| compound | symmetry | functional | remark | net magnetic moment μ [μ_B/atom] |
|---|---|---|---|---|
| μ-Nb₆Fe₇ | - | r2SCAN | - | 0.00 |
| Sr₂Sc₂O₅ | Ima2 | r2SCAN | - | 0.00 |
| Hf5MnRu4 | P4/mmm | r2SCAN | the magnetic order is undecided | 0.01 |
| Zr₂Ni₇ | C2/m | r2SCAN | - | 0.00 |
| fcc Hg | Fm3̄m | r2SCAN | - | 0.00 |
| antifluorite Rh₂As | - | r2SCAN | - | 0.00 |
| CoGaSn | Pnma | r2SCAN | - | 0.00 |
| Mg₂VO₃ | Immm | r2SCAN+U | - | 0.00 |
| La₂SnS₅ | Pbam | r2SCAN+rVV10 | - | 0.00 |
| Ni₃P | Pm3̄m | r2SCAN | the magnetic order is undecided | 0.33 |
| MgMoF₆ | R3̄ | r2SCAN+U | the magnetic order is undecided | 0.25 |
| V25O32 | P1 | r2SCAN+U | - | 0.00 |
| V3GeC2 | P63/mmc | r2SCAN | - | 0.00 |
| InSiS₃ | P3̄1m | r2SCAN | - | 0.00 |
| monoclinic LaTaO₄ | P2₁/c | r2SCAN | - | 0.00 |
| Ti₄GaC₃ | P6₃/mmc | r2SCAN | - | 0.00 |